- AlB2P2As (Imm2, #44): N12 volume 14.5 Å³/atom
- Zr2CuZn6 (P6/mmm): r2SCAN meta-GGA volume 15.8 Å³/atom